Calculations on Ga₂Pd₅Ba (#71) with DFT (PBEsol) yield a calculated bandgap of 0.00 eV.
Calculations on AlNi₂Nb (#194) with HSE06 hybrid DFT yield a calculated bandgap of 0.00 eV. Experiment gives AlNi2Nb (Heusler, Fm-3m) a band gap of 0 eV (a metal, no gap).